Simulation summary

Formula, Symmetry, Theory, Static relative permittivity, lab value
Au3TaTe4, P-43m, r2SCAN+rVV10, 10.6, -
orthorhombic NaBF4, -, r2SCAN+rVV10, 3.9, -
Ba5O4(O2), I4mm, DFT-r2SCAN, 24.7, -
K4AgCl5, I4, r2SCAN+rVV10, 5.8, -
quartz-type GaPO4, -, DFT-r2SCAN, 5.6, "static permittivity 6.1 (low-temperature form, point group 32, single crystal, along a, 298 K, unclamped, at 1 kHz)"
LiCaP, P63/mmc, r2SCAN+rVV10, 29.2, -
NaAlSiO4, Pna21, r2SCAN+rVV10, 4.9, "NaAlSiO4 (nepheline, P63): static permittivity 6.82 (natural mineral)"
CsIF, I4/mmm, DFT-r2SCAN, 10.5, -
beta-Hf2O(PO4)2, -, DFT-r2SCAN, 9.9, -
Ca2Ti3O8, Cmm2, DFT-r2SCAN, 18.7, -
CsBiNb2O7, Pmc21, DFT-HSE06, 24.4, -
LiBe3GaS5, P1, DFT-r2SCAN, 7.5, -